Computed values

| compound | symmetry | functional | result |
|---|---|---|---|
| Al5NiRh6 | Cmmm, no. 65 | r²SCAN | log moment slope with log volume 0.92; hydrostatic bulk modulus 214 GPa |
| F6K2NiRh | I4/mmm, no. 139 | HSE06 | sizes of the largest moments within atomic spheres (Ni) 1.73 μB; sizes of the largest moments within atomic spheres (Rh) 0.67 μB |
| Ba2Cl6Cu | P21/c, no. 14 | r2SCAN+U+rVV10 | quadrupole coupling size (Cu) 82.1 MHz; highest NQR line (Cu) 41.1 MHz |
| Hf2MnCoIr2Al2 | P-4m2 | r²SCAN | mean Bader charge (Hf) 1.59 e; mean Bader charge (Mn) 0.07 e; mean Bader charge (Co) -0.55 e; mean Bader charge (Ir) -2.98 e; mean Bader charge (Al) 1.63 e |
| Rb2BiScTe4 | P2/m | r2SCAN+rVV10 | distance to the next valence band 0.00 eV |
| FeSe5Th2 | C2/c, no. 15 | r²SCAN | band centre from the valence band top (filled shells, Se 4p) -2.81 eV |
| Br6HfMn | P-31c, no. 163 | r2SCAN+U+rVV10 | quadrupole coupling size (Hf) 56.1 MHz; highest NQR line (Hf) 12.0 MHz; field gradient Vzz (Br) -14.2 ×10²¹ V/m²; field gradient's asymmetry (Br) 0.52; quadrupole coupling size (Br) 106 MHz; highest NQR line (Br) 55.3 MHz |
| La7S | Cmcm | r²SCAN | plasma frequency 2.06 eV; rms Fermi velocity 2.50 ×10⁵ m/s; resistivity times mean free path 31.8 ×10⁻¹⁶ Ω m²; lowest plasma frequency 1.95 eV; highest plasma frequency 2.22 eV; resistivity times mean free path along best axis 27.9 ×10⁻¹⁶ Ω m² |